Calculated properties

O-terminated TiN(111) (1 ML of O on the sites of the next N layer, with H on one third of the O atoms), surface Ti atom (bonded to 3 O, and to 2 F of the adsorbate; 1.0 Å above the adsorbate-free surface's top heavy atom) beside reacted SF6 (split into F4S (with no bond to the surface) and 2 × F (on Ti)), adsorbed at a surface density of 1.08 × 10¹⁴ per cm²
functional: RPBE ΔSCF on r2SCAN+rVV10 geometries
remark: its lab check passed, but had no case like this; an idealized termination; its calibration, in a metal, may not carry over; other products may be lower
core-level Ti 2p3/2 binding energy (from the Fermi level, calibrated to one measured line): 456.35 eV

pristine (001) facet of C54-type TiSi$_2$, surface Ti atom (bonded to 4 Si, and to O of the adsorbate; 0.2 Å above the adsorbate-free surface's top heavy atom) beside reacted O3 (split into 3 × O (on Si and Ti)), adsorbed at a surface density of 0.64 × 10¹⁴ per cm²
functional: r2SCAN ΔSCF on r2SCAN+rVV10 geometries
remark: its lab check passed, but had no case like this; the thin slab distorts; the surface is metastable, as it has a lower form; its calibration, in a metal, may not carry over; other products may be lower
core-level Ti 2p3/2 binding energy (from the Fermi level, calibrated to one measured line): 454.48 eV